First-principles data

reaction Cu(acac)2* → Cu(acac)* + acac* on Al-terminated θ-CuAl2(001) precovered with 1.1 acac per nm², 1.83 nm² cell, acac: acetylacetonate by rev-vdW-DF2 (remark: this method missed its lab check on clean surfaces' barriers; the saddle has no imaginary mode on a rigid slab) → apparent activation energy relative to the gas-phase reactant -4.75 eV